Computed values

## NaLiV$_{2}$O$_{4}$ (No. 164)
DFT (PBE) results
volume: 9.0 Å³/atom

## VGeSi (No. 22)
DFT (PBEsol) results
volume: 13.3 Å³/atom